## monoclinic ZrO2 (space group P21/c), interstitial F next to interstitial H, charge +1, spin 1/2, about C1 symmetry, nucleus: Zr with 7 O at 2.06 to 2.27 Å, 3.06 Å from the atom with the most spin
DFT-HSE06 results
⁹¹Zr quadrupole coupling constant C_Q: -23.5 MHz
asymmetry of the EFG tensor: 0.09
spin density integrated over the atom's Voronoi cell: -0.006 electrons
spin-up minus spin-down s occupation in the atom's PAW sphere: -0.001 electrons
d-orbital spin population in the atom's PAW sphere: -0.004 electrons

## ZrHfO4 (space group Pc), lanthanum dopant on a hafnium site, polar orthorhombic phase, Hf and Zr in alternate (001) planes, charge +1, spin 1, about C1 symmetry, nucleus: Zr with 7 O at 2.03 to 2.28 Å, 7.62 Å from the atom with the most spin
DD-PBE0 on HSE06 geometries results
remark: a lower, rearranged state exists; the defect's images may have set the spin's place
⁹¹Zr quadrupole coupling constant C_Q: 23.9 MHz
spin density integrated over the atom's Voronoi cell: 0.008 electrons